Computed values

We ran r2SCAN+rVV10//rev-vdW-DF2 on the formation of HCOO* and H* from HCOOH* on the Ir(211) slab with EtCp preadsorbed at a surface density of 1.6 nm⁻² (supercell area of 1.82 nm²) (remark: the same calculation in rev-vdW-DF2 missed its lab check on clean surfaces' barriers; the clean surface's cell may differ in width) and found that its transition-state destabilisation relative to the clean surface, both energies referenced to the gas (positive = less stable) is -0.11 eV. When the reaction (CH3)2NNH2* → N(CH3)2* + NH2* on Ru(0001) precovered with 3.1 Me-amd per nm² (1.59 nm² cell, Me-amd: N,N'-dimethylacetamidinate) is calculated with RPBE//rev-vdW-DF2 (remark: the barrier may be too high, as the path starts above the reactants' lowest state; the clean surface's cell may differ in width), the transition-state destabilisation relative to the clean surface, both energies referenced to the gas (positive = less stable) is 3.19 eV. We ran RPBE//rev-vdW-DF2 on CoH(PF3)4(a) → Co(PF3)4(a) + H(a) on Si-terminated CoSi2(111) predosed to a coverage of 6.1 Co atoms/nm² (supercell area of 1.49 nm²) (remark: the barrier may be far too high, as the path may not begin at the reactant's lowest pose; the program warned about an electronic state; only an estimate, as no saddle converged; it binds differently on the clean surface) and found that its transition-state destabilisation relative to the clean surface, both energies referenced to the gas (positive = less stable) is 0.02 eV. When the reaction Rh(acac)(cod)* → Rh(acac)* + cod* on Rh(211) precovered with 5.6 Al per nm² (1.78 nm² cell, acac: acetylacetonate, cod: 1,5-cyclooctadiene) is calculated with optB88-vdW//rev-vdW-DF2 (remark: the same calculation in rev-vdW-DF2 missed its lab check on clean surfaces' barriers; the clean surface was searched harder than the layer), the transition-state destabilisation relative to the clean surface, both energies referenced to the gas (positive = less stable) is 0.48 eV. When the reaction RuCp2* → Ru(Cp)* + (Cp)* on Al-terminated RuAl(100) precovered with 2.5 (Cp) per nm² (1.61 nm² cell) is calculated with RPBE//rev-vdW-DF2 (remark: only an estimate, as no saddle converged; the clean surface's value is doubtful), the transition-state destabilisation relative to the clean surface, both energies referenced to the gas (positive = less stable) is 1.83 eV. We ran optB88-vdW//rev-vdW-DF2 on Si3H8* → SiH3SiHSiH3* + H* on the Si-terminated TaSi2(10-12) surface with 7.9 CH3O/nm² preadsorbed (supercell area of 1.53 nm²) (remark: the same calculation in rev-vdW-DF2 missed its lab check on clean surfaces' barriers; the layer has a lower arrangement that the search missed; the surface itself rearranges; counts from the reactant's rearranged layer; the top may be too high, as its layer is in a higher form than the reactant's; the search may have missed a lower arrangement of the layer; may include a further rebuilding of the surface; getting through the layer probably has a higher barrier; only an estimate, as no saddle converged; it binds differently on the clean surface; further bonds break past the saddle) and found that its transition-state destabilisation relative to the clean surface, both energies referenced to the gas (positive = less stable) is 1.95 eV. We ran r2SCAN+rVV10//rev-vdW-DF2 on SiH3Cl(a) → SiH2Cl(a) + H(a) on Si-terminated Mo3Si(110) predosed to a coverage of 8.9 Cl atoms/nm² (supercell area of 1.35 nm²) (remark: the same calculation in rev-vdW-DF2 missed its lab check on clean surfaces' barriers; the saddle has no imaginary mode on a rigid slab; the layer rearranges into a higher form than its reference, and a lower one may exist; DFT didn't follow the whole path; it binds differently on the clean surface) and found that its transition-state destabilisation relative to the clean surface, both energies referenced to the gas (positive = less stable) is 2.38 eV. When the reaction Ni(iPr-amd)2* → Ni(CH3CH(CH3)NC(CH2)NCH(CH3)CH3)(iPr-amd)* + H* on Ni/Si-terminated NiSi(111) precovered with 3.9 Cl per nm² (1.54 nm² cell, iPr-amd: N,N'-diisopropylacetamidinate) is calculated with RPBE//rev-vdW-DF2 (remark: the saddle has no imaginary mode on a rigid slab; the surface itself rearranges; the layer rearranges into a higher form than its reference, and a lower one may exist; the search may have missed a lower arrangement of the layer; the clean surface was searched harder than the layer; it binds differently on the clean surface), the transition-state destabilisation relative to the clean surface, both energies referenced to the gas (positive = less stable) is 2.35 eV.